At the RPBE//rev-vdW-DF2 level, the reaction NO* → N* + O* on Si-terminated TaSi2(10-12) (remark: the surface itself rearranges) shows an activation barrier from the adsorbed reactant of 0.24 eV.
At the LAK on r²SCAN geometries level, a Ga atom (with a share of the trapped electrons; neighbours O at 1.87, 1.91 and 1.96 Å; nearest metal Zn at 2.61 Å; 1.46 Å from the defect) at an O vacancy (charge 0; the missing O was bonded to 1 In, 1 Ga and 1 Zn; nearest metals Ga at 1.5 Å, Zn at 1.7 Å, In at 2.1 Å, Ga at 2.8 Å and Ga at 3.3 Å) in amorphous InGaZnO4 of low density (5.53 g/cm³) (remark: such values missed their lab check; a learned potential made the glass) shows a quadrupole coupling C_Q of ⁷¹Ga of -18.7 MHz and a field-gradient asymmetry η of 0.48.
According to optB88-vdW//rev-vdW-DF2, the reaction Rh(C2H4)2(Cp)* → Rh(C2H4)(Cp)* + C2H4* on Al/Rh-terminated RhAl(110) (remark: this method puts whole depositions too far uphill) has a reaction energy (each species adsorbed separately) of -1.41 eV.
At the ωB97X-D3(BJ) level, gaseous SiOBr2 (name: dibromooxosilicon) shows a Si-O distance of 1.507 Å, a Si-Br distance (center to ligand) of 2.161 Å, a Br-Si-Br angle of 109 degrees and a Br-Si-O angle of 125 degrees.
At the rev-vdW-DF2//r²SCAN+rVV10 level, initially bare AlN(10-10), after replacing 2.2 N per nm² by 3 Br each (in-plane supercell area: 0.93 nm2) shows a shift of the vacuum level from the unmodified surface (against the potential deep in the slab) of 1.25 eV.
According to HSE06-D3(BJ)//r²SCAN+rVV10, the reaction NH2* + AcOH → OAc* + NH3 (AcOH = acetic acid) on amorphous Si3N4 film surface with NH2 and NH site densities of 4.3 and 4.3 nm⁻², respectively (1.16 nm² periodic slab model) (remark: r2SCAN+rVV10 missed its lab check on barriers; an unconfirmed saddle; its edge-sharing tetrahedra may be unusually reactive; one patch of a glass that a learned potential made; the slab has a lower form) has an activation barrier (from the adsorbed state) of 0.86 eV and a transition-state energy (relative to the separated reactants) of -0.19 eV.
According to PBEsol, polar orthorhombic (Pca21) Hf0.5Zr0.5O2 with Y on 6.25% of the cation sites, Ga on 6.25% of the cation sites and compensating vacancies on 3.12% of the O sites (stress-free, one quasi-random Hf14Zr14Y2Ga2O62 cell) (remark: not checked against measurements) has a Hill bulk modulus of 196 GPa and a Hill shear modulus of 86 GPa.
At the r²SCAN+rVV10 level, the etch step (*Si)Si(OH)3 + H2O(g) → *SiH + Si(OH)4(g) (H2O breaking the last Si-Si back bond) on Si(111) with one H bonded to every outermost Si atom (in-plane supercell area: 1.15 nm2) (remark: the reference surface relaxed to a lower form) shows a length of the new Si-H bond in the product of 1.50 Å.
According to r2SCAN, a Zn atom (neighbours O at 1.89, 1.94 and 1.99 Å; H at 1.68 Å; nearest metal Ga at 3.16 Å; 1.68 Å from the defect) at an O vacancy holding one H (charge 0; as H on metal; the missing O was bonded to 2 Ga and 1 Zn; nearest metals Ga at 1.6 Å, Ga at 1.9 Å, Zn at 2.2 Å, Ga at 3.2 Å and Ga at 3.3 Å) in a-InGaZnO (In:Ga:Zn = 1:3:2) (remark: not checked against measurements; a learned potential made the glass; the isotropic part lacks core polarization; this form is never the stable one in HSE06) has an isotropic ⁶⁷Zn hyperfine coupling of 76.9 MHz, a principal ⁶⁷Zn hyperfine value (smallest in size) of 69.6 MHz, a principal ⁶⁷Zn hyperfine value (middle in size) of 71.5 MHz and a principal ⁶⁷Zn hyperfine value (largest in size) of 89.5 MHz.
At the r2SCAN level, Al substituting for Si at the coincidence interface of B20 CoSi(001) with O-terminated α-quartz SiO2(0001) (substituting on the most open Si site, one solute atom per 1.54 nm², matched at 8:7 surface cells, rotated by 0°, SiO2 strained by 2.9% and 1.8%) (remark: not checked against measurements; an idealized interface, with no sites tried inside the SiO2; the partner has distorted; the host has moments that may be an artifact; the interface was relaxed in a higher electronic state) shows a segregation energy from a substitutional site in bulk CoSi (negative if bound) of -0.16 eV.
At the harmonic transition-state theory on rev-vdW-DF2 level, the reaction Si(CH3)(OCH(CH2N(CH3)2)(CH3))* → SiOCH(CH2N(CH3)2)(CH3)* + CH3* on Cu(111) (remark: this method missed its lab check on barriers) shows a log10 of the forward rate constant in s⁻¹ (200 °C) of -2.5, a log10 of the forward rate constant in s⁻¹ (300 °C) of 0.1, a log10 of the forward rate constant in s⁻¹ (400 °C) of 2.0 and a log10 of the backward rate constant in s⁻¹ (300 °C, per site at unit coverages) of 9.4.
At the r2SCAN level, polar orthorhombic (Pca2_1) ZrO2, Y on 6.25% of cation sites, compensating O vacancies on 1.56% of O sites, uncompensated O vacancies on 1.56% of O sites (cell and ions relaxed to zero stress, single Zr30Y2O62 SQS cell, single-domain state, 1 along the long axis, 3 along P measured from the fluorite phase) (remark: not checked against measurements) shows a piezoelectric constant e33 of -1.37 C/m², a piezoelectric constant e31 of -1.17 C/m², a piezoelectric constant e32 of -1.56 C/m², a piezoelectric constant e15 of -0.16 C/m² and a piezoelectric constant e24 of 0.76 C/m².
At the rev-vdW-DF2 level, the band of the skeletal bend at Mo bonded to five C and O (mixed with the skeletal bend at C bonded to Mo and O; skeletal bend at O bonded to C and Hf; the 2nd highest in wavenumber of 3 such; 2 modes per cell) at the reacting site after the step Mo(CO)6 → Mo(CO)5* + CO on HfO2(-111) (monoclinic, hydroxylated, terminal OH 2.3/nm², bridging OH 2.3/nm²) (slab model with a cell area of 1.3 nm²) (remark: such values missed their lab check in r2SCAN+rVV10; the product may have lower forms) shows a harmonic wavenumber (intensity-weighted mean) of 592 cm-1.
According to scalar-relativistic CCSD(T), an isolated pair of neutral K and Cr atoms (lowest electronic state found, head-on collision, by centre-of-mass energy) (remark: not checked against measurements) has a distance of closest approach (at 10 eV) of 1.534 Å, a distance of closest approach (at 30 eV) of 1.244 Å, a distance of closest approach (at 100 eV) of 0.933 Å, a distance of closest approach (at 300 eV) of 0.704 Å, a distance of closest approach (at 1000 eV) of 0.4838 Å and a distance of closest approach (at 3000 eV) of 0.3232 Å.
At the optB88-vdW//rev-vdW-DF2 level, TaH2Cp adsorbed on N-terminated ε-TaN(10-11) (remark: the same calculation in rev-vdW-DF2 missed its lab check) shows a formation energy (against Ta(s), CH4(g) and H2(g)) of 2.04 eV.
According to rev-vdW-DF2//r²SCAN+rVV10, the etch step (*CH2)(*O)2SiF + HCl(g) → (*O)2SiClF + *CH3 (HCl breaking the Si-C back bond; CH2 in place of one of the site's O neighbours) on α-cristobalite SiO2(101) with 4.9 ≡Si-OH per nm² (one OH per surface Si bearing it) (in-plane supercell area: 1.63 nm2) (remark: r2SCAN+rVV10 missed its lab check on barriers) has an activation barrier (from the adsorbed state) of 2.33 eV, a transition-state energy (relative to the separated reactants) of 1.89 eV and a reverse barrier of 1.49 eV.
According to LAK on r²SCAN geometries, an O atom (bonded to 3 Ga; 3.85 Å from the defect) (the lower in coupling of 2 such) at interstitial H (charge +1; as a hydroxyl; nearest metals Ga at 2.4 Å, Ga at 2.6 Å, In at 2.7 Å, Ga at 2.9 Å and Ga at 3.6 Å) in a-InGaO (In:Ga = 1:5) (remark: such values missed their lab check; a learned potential made the glass) has a quadrupole coupling C_Q of ¹⁷O of 4.36 MHz.
According to HSE06, a H interstitial in 4H-SiC (4H polytype, charge 0, spin 1/2, about C3v symmetry, nucleus: Si with 4 C at 1.88 to 1.89 Å, 2.48 Å from the atom with the most spin, mean of 3 alike) (remark: this charge is never the stable one) has a net spin on the atom (in its Voronoi cell) of 0.004 electrons, a net s spin on the atom (in its PAW sphere) of 0.002 electrons, a net p spin on the atom (in its PAW sphere) of 0.002 electrons and a net d spin on the atom (in its PAW sphere) of -0.001 electrons.
According to HSE06, the W_Se defect in freestanding single-layer 2H-WSe2 at −2% biaxial strain (remark: the same atoms are lower as another defect; such sites, shapes and spins missed their lab check) has a net spin moment (charge +1) of 1 μB, a net spin moment (charge 0) of 2 μB and a net spin moment (charge -1) of 3 μB.
According to RPBE on rescaled PBEsol geometries, the step along [3-31] on the (110) surface of MoSi2 (C11b structure, unreconstructed, one layer high, from the vicinal (5 4 -3) surface with terraces 10.2 Å wide) (remark: such dipoles came out smaller than the few measured ones) has a step dipole moment per period (positive if it lowers the work function) of 0.037 D.
At the harmonic transition-state theory on RPBE//rev-vdW-DF2 level, the reaction CCHCHCHC* → CCHCHCC* + H* on Rh(211) shows a log10 of the forward rate constant in s⁻¹ (200 °C) of 2.8, a log10 of the forward rate constant in s⁻¹ (300 °C) of 4.7, a log10 of the forward rate constant in s⁻¹ (400 °C) of 6.0 and a log10 of the backward rate constant in s⁻¹ (300 °C, per site at unit coverages) of 7.6.
According to B2GP-PLYP-D3(BJ)//ωB97X-D3(BJ), the reaction GeCl3Br(g) → GeCl3(g) + Br(g) (remark: not checked against measurements) has a bond dissociation energy at 0 K of 3.19 eV.
At the scalar-relativistic LDA level, a neutral As atom interacting with a second neutral As atom in vacuum (pair energy minus the sum of the isolated-atom energies, lowest state found) (remark: not checked against measurements) shows an interaction energy (1.2 Å apart) of 43.79 eV, an interaction energy (1.3 Å apart) of 26.24 eV, an interaction energy (1.4 Å apart) of 14.54 eV, an interaction energy (1.5 Å apart) of 6.748 eV, an interaction energy (1.6 Å apart) of 1.644 eV and an interaction energy (1.8 Å apart) of -3.583 eV.
At the PBE0-D3(BJ)/SMD//B3LYP-D4 with no outer waters level, the aqueous conversion of [Cu(H2PO4)(H2O)5]⁺ (octahedral, doublet, ligand bound by 1 phosphoryl O, protonated at phosphoryl O ×2) to [Cu(H2PO4)(H2O)4]⁺ (square pyramidal, doublet, ligand bound by 1 phosphoryl O, protonated at phosphoryl O ×2) (balanced by liquid water; ligand, in any protonation state: phosphate) (remark: not checked against measurements) shows a standard Gibbs energy change at 25 °C of -4.1 kJ/mol.